compound; symmetry; system; method; remark; result
α-cristobalite SiO₂(101) slab with 4.9 single Si–OH groups per square nanometer of surface; -; "reaction O-SiCl3* + H2O2 → O-SiCl2(OOH)* + HCl (co-reactant's ligand exchange; following O-H* + SiCl4 → O-SiCl3* + HCl; the grafted Si is bonded to one O of the surface), 1.63 nm² cell"; HSE06-D3(BJ)//r²SCAN+rVV10; -; "computed initial band gap Eg of the thin slab with its surface states 7.69 eV; vacuum-referenced highest occupied level of the unreacted slab -9.15 eV; lowest unoccupied eigenvalue of the slab prior to the step (E_vac = 0) -1.46 eV; computed transition-state bandgap of the thin slab with surface states included 5.97 eV; computed E_LUMO − E_HOMO of the thin slab after the step (surface states counted, any volatile product removed) 7.46 eV; post-reaction HOMO level of the slab relative to E_vac (any gaseous by-product removed) -9.02 eV"
Mo-doped MgZnO₂ (Pmc2₁), 6.25% Mo_Mg, 1.3×10²¹ cm⁻³; -; ordered alloy, periodic array of neutral dopants, at the undoped r2SCAN lattice, site symmetry 1, no spin-orbit coupling; HSE06 on r²SCAN geometries; "not checked against measurements; another form is close in energy, and other methods may prefer it"; "v_doped/v_undoped (band velocity at the Fermi surface, supercell folding corrected) 0.96; unfolded spectral weight at the Fermi level 90 %; Mo band character at EF 7.5 %; wavefunction weight of the undoped band on the replaced atom at kF 0.6 %"
Si; -; nearest-neighbor Zn_{Si}–Zn_{Si} pair, net spin 2 μB at charge 0 and 1 μB at charge -1; HISS; the spin is unsure; "generalised configuration coordinate offset ΔQ between the 0 and -1 charge states 1.15 amu^½ Å; max. atomic displacement, 0/-1 0.06 Å"
InAlP₂; P4̄m2, #115; La_{Al}; r²SCAN with HSE06 band edges; -; only stable charge state q 0.00 e
monoclinic ZrO2; P21/c; Ge on Zr's site next to Si on Zr's site, charge -1, spin 1/2, about C1 symmetry, nucleus: Zr with 7 O at 2.05 to 2.27 Å, 3.64 Å from the atom with the most spin; PBEsol on HSE06 geometries; this charge is never the stable one; "quadrupolar coupling constant of ⁹¹Zr -19.8 MHz; Voronoi spin population of the atom 0.011 electrons"
stepped Al(100) surface with a single Bi adatom at a close-packed step; -; -; r²SCAN+rVV10; this method missed its lab check on barriers; "upper-terrace surface diffusion activation energy, hop mechanism 0.649 eV; barrier to adatom hopping along the ascending step edge, on the lower terrace side 0.376 eV; barrier for adatom descent by rolling over the step edge, from the upper-edge site 0.896 eV; Ehrlich–Schwoebel barrier for hopping (step-descent saddle energy minus terrace saddle energy) 0.247 eV; step-descent barrier by exchange, from the upper step edge 1.069 eV; Ehrlich–Schwöbel barrier via atomic exchange (saddle-point energy at the step minus that on the terrace) 0.421 eV"
self-standing graphene sheet; -; one impact of a neutral 5 eV F atom, incident along the normal, aimed at a point 0.1 Å from the highest C atom, on a line that passes 0.10 Å from C at the top and 1.36 Å from C at the top, slab at 0 K, at the moment of the greatest force on the projectile; r²SCAN molecular dynamics; one trajectory, not a mean; "instantaneous force on the projectile 31.3 eV/Å; projectile distance to the closest carbon atom 1.10 Å; projectile depth below the topmost host atom (negative if above) -1.19 Å"
Si0.5Ge0.5(100), with OH on each dimer's Si and H on its Ge, on alternate sides of the row; -; "F atom (bonded to Si of the surface; F-surface Si 1.61 Å; one of 2 alike) of reacted ClF3 (split into Cl (on Si) and 3 × F (on Si)), coverage 0.82 per nm²"; PBEsol ΔSCF on r²SCAN+rVV10 geometries; "not checked against measurements; one random arrangement of the alloy; other products may be lower"; F 1s CLS relative to gas-phase ClF₃ (F bonded to Cl, averaged over 3 atoms) -3.75 eV
Au(001)/P4mm-KNbO₃(001)/Au(001) junction in short circuit; -; 16 cation planes thick, ending in NbO2 below and KO above, fcc Au strained to fit the film, abrupt single-domain model, polarized toward the top interface; LDA on r²SCAN+rVV10 geometries; "the same calculation in HSE06 missed its lab check; sensitive to the k-mesh; a band edge is near the Fermi level in r2SCAN+rVV10, so carriers may spill into the film"; "Schottky barrier for electrons ΦBn (P away from the contact) 0.00 eV; n-type Schottky barrier with polarisation pointing towards the interface 1.04 eV; hole barrier Φh at the interface with negative bound polarization charge 1.53 eV; depth of the valence-band maximum below the electrode Fermi level (P toward the interface) 0.49 eV"
aqueous cleavage of the Si-N bond of the silicon oxynitride cluster model Si(OSiH₃)₂(NH₂)-NHSiH₃ by HF with HCl; -; 3 further explicit waters, etchant at 1 mol/L, its parts already together, associative path; LC-ωPBE-D3(BJ)/SMD//B3LYP-D4; "this method missed its lab check; probably overstates the barrier, as another protonated group would leave first; another path, with a much lower barrier, may be taken instead; ωB97M-V's Si-N barriers are far below those from measured etch rates"; "activation free energy at 25 °C (largest rise from the reactants or any earlier minimum) 38.5 kJ mol⁻¹; log10 of the per-bond transition state theory rate in s⁻¹ at 25 °C with 1 M preformed etchant complex 6.0"
third transition state for neutral hydrolysis of the Si-O bond of SiF₃-OSiH₃, a cluster model of SiO₂, in pure water; -; "1 further explicit water, in pure water, associative path; at this point: Si-O breaks"; ωB97M-V/SMD//B3LYP-D4; -; "Wiberg bond index (WBI) for the Si-O bond to the departing group 0.14; IAO-derived charge of the silicon center 2.10 e; net atomic charge of the leaving O from IAO population analysis -0.89 e"
gas-phase reaction Sn(Me-amd)2 → Sn(Me-amd) + Me-amd; -; Me-amd: N,N'-dimethylacetamidinato; a collision-limit estimate on CCSD(T)//PBE0-D3(BJ); "not checked against measurements; the program warned about an electronic state"; "log10 of the upper-bound first-order rate constant (s⁻¹) in the high-pressure limit at 200 °C -13.6; log10 of the upper-bound first-order rate constant (s⁻¹) in the high-pressure limit at 300 °C -7.7; log10 of the upper-bound first-order rate constant (s⁻¹) in the high-pressure limit at 400 °C -3.6"